Task: estimate the HSE06 on r2SCAN geometries result for an O atom (bonded to 3 In and 1 Zn at 2.02 to 2.26 Å) in amorphous In-Zn oxide (In:Zn = 2:1) (defect-free, quenched sample 2) (remark: such values missed their lab check; a learned potential made the glass).
Answer: ¹⁷O quadrupole coupling constant (C_Q) 3.07 MHz

Task: estimate the PBEsol on r2SCAN+rVV10 geometries result for anatase (TiO$_2$)_8 containing 6 substitutional Sn at Ti positions (space group C2/m, single quasi-random configuration, relaxed stress-free cell, referred to ideal anatase axes with a ≤ b) (remark: not checked against measurements).
Answer: average BEC of Ti along a 5.29 e, average Born dynamical charge of Ti along b 5.29 e, Born effective charge along c averaged over all Ti ions 4.75 e, average BEC of Sn along a 4.36 e, average Born dynamical charge of Sn along b 4.36 e and Born effective charge along c averaged over all Sn ions 4.32 e

Q: What does r2SCAN+rVV10 give for the etch step (*NH)(*O)SiF2 + HF(g) → (*O)SiF3···*NH2 (HF adding across the Si-N back bond; once the site has reacted with 1 HF) on amorphous Si$_2$N$_2$O terminated with 1.7 NH$_2$, 3.4 OH and 3.4 NH groups per nm² (Si–F = 1.58/1.60 Å, Si–O = 1.62 Å and Si–N = 1.68 Å at the reacting Si before the step, 1.18 nm² supercell) (remark: one patch of a glass that a learned potential made; one site of one small amorphous model; the surface is metastable, as it has a lower form)?
A: The Hirshfeld charge of the reacting N in the TS is -0.27 e, the Hirshfeld charge of the reacting F in the TS is -0.23 e and the Hirshfeld charge of the reacting H in the TS is 0.10 e.

Task: estimate the RPBE ΔSCF on r2SCAN+rVV10 geometries result for a surface W atom (bonded to 10 W, and to N and Sn of the adsorbate; 0.1 Å above the adsorbate-free surface's top heavy atom; one of 3 alike) beside reacted Sn(NMe2)4 (split into C4H12N2Sn (on W) and 2 × C2H6N (on W)) on pristine W(110) (0.88 nm⁻² coverage) (remark: its lab check passed, but had no case like this; other products may be lower).
Answer: tungsten 4f7/2 electron binding energy below the Fermi level after calibration against a single experimental peak 31.29 eV and binding energy offset of the tungsten 4f7/2 photoemission peak from the substrate's own peak -0.10 eV

Q: What does LAK on r2SCAN geometries give for an O atom (bonded to 3 In; 3.23 Å from the defect) at an O vacancy (charge 0; the missing O was bonded to 1 In and 2 Ga; nearest metals Ga at 1.5 Å, In at 1.9 Å, Ga at 2.4 Å, Ga at 2.7 Å and Ga at 3.5 Å) in amorphous In-Ga oxide (In:Ga = 3:1) (remark: such values missed their lab check; a learned potential made the glass)?
A: The ¹⁷O quadrupole coupling constant (C_Q) is 5.38 MHz.

Task: estimate the r2SCAN+rVV10 result for AlCl3 adsorbed on Mo(110), with half a layer of O in threefold hollows (2×1) (coverage 0.89 per nm², intact) (remark: not checked against measurements; counts from the monomer, though the vapour can be largely dimers; at best metastable, as a reacted form is lower in r2SCAN+rVV10).
Answer: E$_{ads}$ (negative for stable adsorption) -2.22 eV

Task: estimate the harmonic transition-state theory on rev-vdW-DF2 result for the surface reaction CH$_2$NH_ads → CH$_2$_ads + NH_ads on Mo$_5$Si$_3$(110), Si termination (remark: this method missed its lab check on barriers; a much lower path may exist).
Answer: log10(k$_1$/s⁻¹), forward step, T = 200 °C -3.8, log10(k$_1$/s⁻¹), forward step, T = 300 °C -0.8, log10(k$_1$/s⁻¹), forward step, T = 400 °C 1.4, log10 of the reverse rate coefficient in s⁻¹ per surface site at 300 °C, for unit coverages of the reacting species -5.6 and log10 of the reactive sticking coefficient at 300 °C -0.2

Q: What does rev-vdW-DF2//r2SCAN+rVV10 give for the reaction Hf(NMe2)4 → Hf(NMe2)3* + NMe2* (Hf(NMe2)4 = tetrakis(dimethylamido)hafnium) at a full inhibitor layer of bis(dimethylamino)dimethylsilane (bound by SiMe2(NMe2)2 → SiC4H12N* + C2H6N*; 1.3 per nm²), less one molecule per cell, on bare (001) face of TiSi$_2$ in the C54 structure (Strukturbericht notation) (1.57 nm² surface unit cell) (remark: not checked against measurements; the slab has a lower form)?
A: The ΔE‡ relative to the separated reactants is -2.42 eV, the E$_{TS}$ − E$_{IS}$, with the adsorbed state as initial state (IS) is 0.49 eV, the E$_{TS}$(inhibited) − E$_{TS}$(uninhibited), each at its best site is 0.19 eV and the reaction energy from the separated reactants to the adsorbed products is -2.77 eV.

Q: What does optB88-vdW//rev-vdW-DF2 give for SiBrCl adsorbed on Si-terminated TaSi2(10-12) (remark: the same calculation in rev-vdW-DF2 missed its lab check)?
A: The ΔE$_f$ [HCl(g)/SiH$_4$(g)/HBr(g)/H$_2$(g) reference] is -2.25 eV.

Task: estimate the ωB97M-V/C-PCM//B3LYP-D4 result for the aqueous cleavage of the Si-C bond of Si(CH3)2(OH)-CH3 (a cluster model of a low-k organosilicate) by HF2⁻ (3 further explicit waters, etchant at 1 mol/L, direct path with no adduct) (remark: this method missed its lab check; the change with temperature is unreliable; B3LYP-D4 and ωB97M-V disagree, so the saddle may be misplaced).
Answer: log₁₀(k$_{TST}$/s⁻¹) per bond (80 °C, [etchant] = 1 M) -13.5

Task: estimate the CCSD(T)//PBE0-D3(BJ) result for the gas-phase reaction POF3 → PF3 + O (remark: not checked against measurements).
Answer: reaction enthalpy at 298 K 541.5 kJ mol⁻¹

Task: estimate the HSE result for the N$_\text{C}$-v$_\text{Si}$ associate in 4H-carborundum (4H polytype, charge 0, spin 3/2, on the hexagonal site of C and the quasi-cubic site of Si, about Cs symmetry, nucleus: Si with 4 C at 1.85 to 1.89 Å, 1.85 Å from the atom with the most spin, mean of 4 alike) (remark: a state with opposed spins is lower; not HSE06's ground state; the isotropic part lacks core polarization).
Answer: isotropic part of the ²⁹Si hyperfine tensor 10.9 MHz and b(²⁹Si) (A∥ = a + 2b) 0.26 MHz

Task: estimate the GGA-PBEsol result for the band of the Ge-Si stretch of SiH3 bonded to Ge (mixed with the motion of the slab's own bonds; one mode per cell) at the reacting site after the step Si2H6(g) → SiH3* + SiH3* (at the two atoms of one dimer (bare Si and bare Ge)) on Si(001)-(2×1) surface terminated with hydrogen except at the reaction site (2.4 nm² supercell) (remark: not checked against measurements; the product may have lower forms).
Answer: surface-normal component of the infrared intensity per cell 0.0 km/mol

Task: estimate the optB88-vdW//rev-vdW-DF2 result for surface-bound SiFCH$_3$ on silicon-terminated tetragonal WSi$_2$(112) (remark: the same calculation in rev-vdW-DF2 missed its lab check).
Answer: ΔE$_f$ [CH$_4$(g)/SiH$_4$(g)/HF(g)/H$_2$(g) reference] -1.66 eV

Q: What does ωB97M-V/C-PCM//B3LYP-D4 with no outer waters and a literature proton hydration energy give for the proton dissociation step [Co(OH)(H$_2$O)$_5$]^2+ <=> [Co(OH)$_2$(H$_2$O)$_4$]^+ + H^+ in water (remark: the same calculation in ωB97M-V/SMD missed its lab check)?
A: The −log K$_a$ at 25 °C is -5.5.

Q: What does CCSD(T)//PBE0-D3(BJ) give for the gas-phase reaction SeCl2 + H2O → SeCl(OH) + HCl (remark: not checked against measurements)?
A: The reaction enthalpy at 298 K is 34.8 kJ mol⁻¹.